DFT results

Crystal & Symmetry & Case & Method & Result \\
\hline
Mg$_5$Bi$_2$ & C2/c, #15 & - & r2SCAN+rVV10 & wavelength (dip in reflectance) 550 nm; reflectance (dip in reflectance) 63 % \\
Sm2Mo2C3 & C2/m & - & r2SCAN meta-GGA & colour CIELAB (L*) 71; colour CIELAB (a*) -1; colour CIELAB (b*) 1; colour CIELAB (C*) 2 \\
BaVF$_4$ & Cmcm, #63 & - & r2SCAN+U & hole mass (along c) 11 m_e \\
V2RhC & R-3m & - & r2SCAN meta-GGA & colour CIELAB (L*) 83; colour CIELAB (a*) 1; colour CIELAB (b*) 1; colour CIELAB (C*) 2 \\
germanium monoselenide & R$\bar{3}$m, #166 & - & r2SCAN+rVV10 & electrons per atom (filled shells, Ge 4s) 1.6; band centre from the Fermi level (filled shells, Ge 4s) -8.68 eV; electrons per atom (filled shells, Ge 4p) 2.2; electrons per atom (filled shells, Se 4p) 4.3; band centre from the Fermi level (filled shells, Se 4p) -4.24 eV \\
MgNiSb & Pnma & 121Sb Mössbauer spectrum & r2SCAN meta-GGA & isomer shift against InSb (Sb) 1.80 mm/s; quadrupole coupling (Sb) 1.83 mm/s; field gradient Vzz (Sb) -4.18 ×10²¹ V/m²; field gradient's asymmetry (Sb) 0.23 \\
Ti3As & P42/n & - & r2SCAN meta-GGA & net moment 0.00 μB/atom \\
KAuUSe$_3$ & Cmcm, #63 & - & r2SCAN+rVV10 & mean electron mass 3.00 m_e \\